r²SCAN gives the Ca-Mg-Au compound CaMg4Au in Pmma an orbital-resolved DOS at EF for Ca 3d (eV⁻¹ per Ca atom) of 0.59 and an orbital-resolved DOS at EF for Au 5d (eV⁻¹ per Au atom) of 0.035.
r²SCAN predicts that Zr2Ag2Zn15 in R-3m has an orbital-resolved DOS at EF for Zr 4d (eV⁻¹ per Zr atom) of 1.13, an orbital-resolved DOS at EF for Ag 4d (eV⁻¹ per Ag atom) of 0.033 and an orbital-resolved DOS at EF for Zn 3d (eV⁻¹ per Zn atom) of 0.007.
r²SCAN predicts that LaIr2As2 in P4/nmm has an orbital-resolved DOS at EF for La 5d (eV⁻¹ per La atom) of 0.46, an orbital-resolved DOS at EF for La 4f (eV⁻¹ per La atom) of 0.11, an orbital-resolved DOS at EF for Ir 5d (eV⁻¹ per Ir atom) of 0.47, an orbital-resolved DOS at EF for As 4s (eV⁻¹ per As atom) of 0.046 and an orbital-resolved DOS at EF for As 4p (eV⁻¹ per As atom) of 0.26.
r²SCAN predicts that the Zr-Ti-In compound ZrTi2In4 in I4/mmm has an orbital-resolved DOS at EF for Zr 4d (eV⁻¹ per Zr atom) of 1.46, an orbital-resolved DOS at EF for Ti 3d (eV⁻¹ per Ti atom) of 1.18, an orbital-resolved DOS at EF for In 5s (eV⁻¹ per In atom) of 0.013 and an orbital-resolved DOS at EF for In 5p (eV⁻¹ per In atom) of 0.17.
r²SCAN predicts that Sr2Ag3Zn4Al in P-4m2 has an orbital-resolved DOS at EF for Sr 4d (eV⁻¹ per Sr atom) of 0.86, an orbital-resolved DOS at EF for Ag 4d (eV⁻¹ per Ag atom) of 0.047, an orbital-resolved DOS at EF for Zn 3d (eV⁻¹ per Zn atom) of 0.007 and an orbital-resolved DOS at EF for Al 3p (eV⁻¹ per Al atom) of 0.74.
r2SCAN+rVV10 predicts that Ba2AgZnN in P21/m has an orbital-resolved DOS at EF for Ba 5d (eV⁻¹ per Ba atom) of 0.63, an orbital-resolved DOS at EF for Ag 4d (eV⁻¹ per Ag atom) of 0.030, an orbital-resolved DOS at EF for Zn 3d (eV⁻¹ per Zn atom) of 0.018 and an orbital-resolved DOS at EF for N 2p (eV⁻¹ per N atom) of 0.28.
r²SCAN gives the Hf-Pt-Cu compound Hf2PtCu in P21/m an orbital-resolved DOS at EF for Hf 5d (eV⁻¹ per Hf atom) of 0.74, an orbital-resolved DOS at EF for Pt 5d (eV⁻¹ per Pt atom) of 0.11 and an orbital-resolved DOS at EF for Cu 3d (eV⁻¹ per Cu atom) of 0.12.
r²SCAN predicts that the chromium phosphide Cr5P3 in P63/mcm has an orbital-resolved DOS at EF for Cr 3d (eV⁻¹ per Cr atom) of 0.87 and an orbital-resolved DOS at EF for P 3p (eV⁻¹ per P atom) of 0.094.